First-principles data

bare Ru(0001), reaction TiCl4 → TiCl3* + Cl* at a full inhibitor layer of (dimethylamino)trimethylsilane (bound by SiMe3(NMe2) → SiC5H14N* + ½ H2; 1.9 per nm²), less one molecule per cell,, 1.57 nm² cell; r2SCAN+rVV10 (remark: an unconfirmed saddle); r‡(Ti–Cl) for the reacting atoms: 2.72 Å; r‡(Ti–Ru) for the reacting atoms: 2.81 Å; r‡(Cl–Ru) for the reacting atoms: 2.82 Å